First-principles data

ωB97M-V/SMD//B3LYP-D4 gives the reaction intermediate for cleavage of the W–O bond in WO2(OH)-OWO2OH (WO3 cluster model) by H3PO4 in aqueous solution (2 further explicit waters, etchant at 1 mol/L, a path on which the metal first binds the new group; at this point: with the bond whole and a new group other than water on the metal) a Wiberg bond index of the W–O bond to the leaving group of 0.95, an IAO partial charge of the central W of 2.11 e and an IAO charge on the leaving O of -0.78 e.
ωB97M-V/SMD//B3LYP-D4 gives the first TS of W-O cleavage (WO3 cluster model WO2(OH)-OWO2OH, etching species F⁻, aqueous) (6 further explicit waters, etchant at 1 mol/L, a path on which the metal first binds the new group; at this point: W-F forms) a Wiberg bond index of the W–O bond to the leaving group of 0.88, an IAO partial charge of the central W of 2.09 e, an IAO charge on the leaving O of -0.82 e and a bond order (Wiberg) of the nascent W–F bond of 0.03.
ωB97M-V/SMD//B3LYP-D4 gives the second transition state in the aqueous cleavage of the W-O bond of WO2(OH)-OWO2OH (a cluster model of WO3) by F⁻ (2 further explicit waters, etchant at 1 mol/L, a path on which the metal first binds the new group; at this point: W-O breaks and H transfer) a Wiberg bond index of the W–O bond to the leaving group of 0.15, an IAO partial charge of the central W of 2.10 e and an IAO charge on the leaving O of -0.79 e.